Cr3Si-type Nb3Al, cell and coordinates from the r²SCAN meta-GGA
functional: LAK
remark: the lattice has imaginary phonons at 295 K in one or more functionals
ρ₀λ product (constant mean free path approximation): 7.38 ×10⁻¹⁶ Ω m²

CsCl-type RuSi [#221]
functional: HSE06 hybrid DFT
remark: not checked against measurements
ρ₀λ product (constant mean free path approximation): 17.2 ×10⁻¹⁶ Ω m²

NbNiP2 [#62], r2SCAN-relaxed structure, b < a < c
functional: LAK
a-axis ρ₀λ figure of merit in the constant-mean-free-path approximation: 22.0 ×10⁻¹⁶ Ω m²
b-axis ρ₀λ figure of merit in the constant-mean-free-path approximation: 26.7 ×10⁻¹⁶ Ω m²
ρλ along the c axis at constant λ: 30.8 ×10⁻¹⁶ Ω m²
ρ×λ figure of merit (constant mean free path, from the isotropic average of the conductivity tensor): 26.0 ×10⁻¹⁶ Ω m²

SrGa2H2 [#164], cell and coordinates from the r²SCAN meta-GGA
functional: LAK
remark: its Fermi surface is small, so slight doping could change this greatly
a-axis ρ₀λ figure of merit in the constant-mean-free-path approximation: 184 ×10⁻¹⁶ Ω m²
ρλ along the c axis at constant λ: 236 ×10⁻¹⁶ Ω m²
ρ×λ figure of merit (constant mean free path, from the isotropic average of the conductivity tensor): 199 ×10⁻¹⁶ Ω m²

Pd3Bi2S2 [I213], r2SCAN structure
functional: r²SCAN+SOC
ρ₀λ product (constant mean free path approximation): 36.6 ×10⁻¹⁶ Ω m²

L12 ScRh3
functional: RPBE
remark: not checked against measurements
ρ₀λ product (constant mean free path approximation): 7.61 ×10⁻¹⁶ Ω m²

Ni3Sb [#59], a < b setting
functional: TASK
remark: not checked against measurements
a-axis ρ₀λ figure of merit in the constant-mean-free-path approximation: 6.80 ×10⁻¹⁶ Ω m²
b-axis ρ₀λ figure of merit in the constant-mean-free-path approximation: 11.2 ×10⁻¹⁶ Ω m²
ρλ along the c axis at constant λ: 8.76 ×10⁻¹⁶ Ω m²
(ρ₀λ)_avg, average over transport directions, constant mean free path: 8.57 ×10⁻¹⁶ Ω m²

D022 Al3Nb [I4/mmm], r2SCAN structure
functional: r²SCAN+SOC
a-axis ρ₀λ figure of merit in the constant-mean-free-path approximation: 90.0 ×10⁻¹⁶ Ω m²
ρλ along the c axis at constant λ: 70.0 ×10⁻¹⁶ Ω m²
ρ×λ figure of merit (constant mean free path, from the isotropic average of the conductivity tensor): 82.2 ×10⁻¹⁶ Ω m²

LaGa2 [#191], cell and coordinates from the r²SCAN meta-GGA
functional: r2SCAN meta-GGA
remark: the lattice has imaginary phonons at 295 K in one or more functionals
a-axis ρ₀λ figure of merit in the constant-mean-free-path approximation: 16.8 ×10⁻¹⁶ Ω m²
ρλ along the c axis at constant λ: 24.0 ×10⁻¹⁶ Ω m²
ρ×λ figure of merit (constant mean free path, from the isotropic average of the conductivity tensor): 18.6 ×10⁻¹⁶ Ω m²

KCu4Se3 [#123], cell and coordinates from the r²SCAN meta-GGA
functional: r²SCAN+SOC
a-axis ρ₀λ figure of merit in the constant-mean-free-path approximation: 23.9 ×10⁻¹⁶ Ω m²
ρλ along the c axis at constant λ: 118 ×10⁻¹⁶ Ω m²
ρ×λ figure of merit (constant mean free path, from the isotropic average of the conductivity tensor): 32.5 ×10⁻¹⁶ Ω m²

HfRhSi [Pnma], r2SCAN structure, axes b < a < c
functional: LAK
a-axis ρ₀λ figure of merit in the constant-mean-free-path approximation: 20.5 ×10⁻¹⁶ Ω m²
b-axis ρ₀λ figure of merit in the constant-mean-free-path approximation: 15.5 ×10⁻¹⁶ Ω m²
ρλ along the c axis at constant λ: 14.9 ×10⁻¹⁶ Ω m²
ρ×λ figure of merit (constant mean free path, from the isotropic average of the conductivity tensor): 16.6 ×10⁻¹⁶ Ω m²

MoRhP [#62], r2SCAN-relaxed structure, b < a < c
functional: DFT (PBEsol)
a-axis ρ₀λ figure of merit in the constant-mean-free-path approximation: 34.4 ×10⁻¹⁶ Ω m²
b-axis ρ₀λ figure of merit in the constant-mean-free-path approximation: 16.3 ×10⁻¹⁶ Ω m²
ρλ along the c axis at constant λ: 39.7 ×10⁻¹⁶ Ω m²
ρ×λ figure of merit (constant mean free path, from the isotropic average of the conductivity tensor): 26.0 ×10⁻¹⁶ Ω m²

B32 LiZn, cell and coordinates from the r²SCAN meta-GGA
functional: LAK
ρ₀λ product (constant mean free path approximation): 8.41 ×10⁻¹⁶ Ω m²

CrGa4 [#229], cell and coordinates from the r²SCAN meta-GGA
functional: r2SCAN meta-GGA
ρ₀λ product (constant mean free path approximation): 109 ×10⁻¹⁶ Ω m²

LiAg [#141], cell and coordinates from the r²SCAN meta-GGA
functional: LAK
remark: the lattice has imaginary phonons at 295 K in one or more functionals
a-axis ρ₀λ figure of merit in the constant-mean-free-path approximation: 10.4 ×10⁻¹⁶ Ω m²
ρλ along the c axis at constant λ: 10.6 ×10⁻¹⁶ Ω m²
ρ×λ figure of merit (constant mean free path, from the isotropic average of the conductivity tensor): 10.5 ×10⁻¹⁶ Ω m²

Li3Tl [Fm-3m], r2SCAN structure
functional: HSE06 hybrid DFT
ρ₀λ product (constant mean free path approximation): 10.3 ×10⁻¹⁶ Ω m²

Lu4Rh7Ge6 [#229], cell and coordinates from the r²SCAN meta-GGA
functional: r2SCAN meta-GGA
ρ₀λ product (constant mean free path approximation): 22.1 ×10⁻¹⁶ Ω m²

A15 Mo3Ge [#223], cell and coordinates from the r²SCAN meta-GGA
functional: DFT (PBEsol)
ρ₀λ product (constant mean free path approximation): 9.51 ×10⁻¹⁶ Ω m²

HfB12 [#225], cell and coordinates from the r²SCAN meta-GGA
functional: HSE06 hybrid DFT
ρ₀λ product (constant mean free path approximation): 13.0 ×10⁻¹⁶ Ω m²

B20 RhSi
functional: HSE06 hybrid DFT
remark: not checked against measurements
ρ₀λ product (constant mean free path approximation): 93.4 ×10⁻¹⁶ Ω m²

Ta2N [#162], cell and coordinates from the r²SCAN meta-GGA
functional: r²SCAN+SOC
a-axis ρ₀λ figure of merit in the constant-mean-free-path approximation: 23.6 ×10⁻¹⁶ Ω m²
ρλ along the c axis at constant λ: 10.3 ×10⁻¹⁶ Ω m²
ρ×λ figure of merit (constant mean free path, from the isotropic average of the conductivity tensor): 16.5 ×10⁻¹⁶ Ω m²

3R-Ta2CS2, cell and coordinates from the r²SCAN meta-GGA
functional: LAK
remark: without dispersion, so weakly bound layers or chains may lie too far apart
a-axis ρ₀λ figure of merit in the constant-mean-free-path approximation: 13.3 ×10⁻¹⁶ Ω m²
ρλ along the c axis at constant λ: 315 ×10⁻¹⁶ Ω m²
ρ×λ figure of merit (constant mean free path, from the isotropic average of the conductivity tensor): 19.5 ×10⁻¹⁶ Ω m²

L12 ZrPt3, cell and coordinates from the r²SCAN meta-GGA
functional: HSE06 hybrid DFT
ρ₀λ product (constant mean free path approximation): 74.6 ×10⁻¹⁶ Ω m²

MnP-type MoAs [#62], r2SCAN-relaxed structure, b < a < c
functional: LAK
a-axis ρ₀λ figure of merit in the constant-mean-free-path approximation: 16.1 ×10⁻¹⁶ Ω m²
b-axis ρ₀λ figure of merit in the constant-mean-free-path approximation: 18.3 ×10⁻¹⁶ Ω m²
ρλ along the c axis at constant λ: 28.9 ×10⁻¹⁶ Ω m²
ρ×λ figure of merit (constant mean free path, from the isotropic average of the conductivity tensor): 19.8 ×10⁻¹⁶ Ω m²